DFT results

Within r²SCAN, trigonal AuNi$_2$Ti$_3$ [P$\bar{3}$m1] is found to have a worst-axis ρ$_{0λ}$ of 28.6 ×10⁻¹⁶ Ω m².

Within r2SCAN+rVV10, tetragonal Br$_6$HgPdRb$_2$ [I4/mmm] is found to have an electron eff. mass (ab plane) of 2.0 m_0 and an electron effective mass m$_e$* along the c direction of 0.15 m_0.

Within r²SCAN, Fr2In4O7 [P-31m] is found to have a Fr-site V$_{zz}$ of -17.9 ×10²¹ V/m² and a quadrupole asymmetry parameter for francium of 0.00.

Within r²SCAN, orthorhombic HfPd$_2$Zr [Amm2] is found to have an unscreened intraband plasma energy of 3.49 eV, a minimum Drude plasma frequency over polarization directions of 3.29 eV, a lowest plasmon frequency of 12.78 eV, a plasmonic FOM (−Re ε/Im ε) at 633 nm of 0.17, a solar absorptance at zero transmittance of 42 % and a daylight transmittance of a 10 nm film of 28 %.

Sr3PbCl8 [I4/mmm] was studied in r2SCAN+rVV10, where its mean Bader charge on strontium atoms equals 1.65 e, its mean Bader charge on lead atoms equals 1.39 e and its mean Bader charge on chlorine atoms equals -0.79 e.

Within r²SCAN, orthorhombic As$_4$ScY$_3$ [Cmmm] is found to have a bulk elastic modulus of 83 GPa.

orthorhombic PTiV$_2$ [Cmcm] was studied in r²SCAN, where its volume equals 13.7 Å³ per atom.

Ca2Pt5Ag5 [Pmmm] was studied in r²SCAN, where its D(E$_F$) equals 0.32 per eV per atom.

Within r2SCAN+U+rVV10 shifted to the HSE06 gap, RbMgVI6 [C2] is found to have a long-wavelength refractive index of 2.01, an electronic dielectric constant of 4.03, an index of refraction at 589 nm of 2.18, a long-wavelength Δn of 0.078, an optical birefringence at 589 nm of 0.329 and a photon energy at which the direct absorption coefficient reaches 1 μm⁻¹ of 1.99 eV.

Within r²SCAN, monoclinic AgBa$_3$Sr$_6$ [P2$_1$/m] is found to have a mean Bader charge on barium atoms of 0.06 e, a mean Bader charge on strontium atoms of 0.32 e and a mean Bader charge on silver atoms of -2.00 e.

Within r²SCAN, rhombohedral rubidium hexahydroxostannate [R$\bar{3}$] is found to have a bulk elastic modulus of 32 GPa.

monoclinic Ca$_2$O$_6$VZr [P2$_1$/c] was studied in r2SCAN+U shifted to the HSE06 gap, where its refractive index at 589 nm in a direction 23° from the a axis equals 2.21, its n(589 nm) at 11° from c equals 2.27 and its index of refraction for b-polarized light (589 nm) equals 2.28.

Within r2SCAN+rVV10, rocksalt tin antimonide [Fm$\bar{3}$m] is found to have an elastic tensor component C$_{11}$ of 142 GPa, an elastic tensor component C$_{12}$ of 20.8 GPa and an elastic tensor component C$_{44}$ of 21.9 GPa.

Within r²SCAN, Na2ZrGeS5 [Cmc21] is found to have an electron occupation of the 4d subshell per zirconium atom of 2.6, an electron occupation of the 4s subshell per germanium atom of 1.2, a normalized first moment of the occupied Ge 4s projected density of states about the VBM of -10.04 eV, an electron occupation of the 4p subshell per germanium atom of 2.2, an electron occupation of the 3p subshell per sulfur atom of 4.7 and a normalized first moment of the occupied S 3p projected density of states about the VBM of -2.04 eV.

Within r²SCAN, cubic HfS$_8$Sc$_6$ [Fm$\bar{3}$m] is found to have an electron occupation of the 3d subshell per scandium atom of 1.9, an electron occupation of the 5d subshell per hafnium atom of 3.0, an electron occupation of the 3p subshell per sulfur atom of 4.7 and a sulfur 3p band centre (filled states only, Fermi level at zero) of -5.32 eV.

Within r2SCAN+rVV10 shifted to the HSE06 gap, tetragonal C$_4$H$_2$P$_2$OCl$_4$ [P$\bar{4}$2$_1$m] is found to have a photon energy at which the direct absorption coefficient reaches 1 μm⁻¹ of 4.34 eV, a computed absorption onset relative to the band gap of 0.07 eV, a photon energy at which the direct absorption coefficient reaches 10 μm⁻¹ of 4.34 eV, a direct contribution to the absorption coefficient at 589 nm of 0.00 per μm and a η$_{max}$ of an ideal 0.5 μm thick solar cell (direct transitions only) of 0.0 %.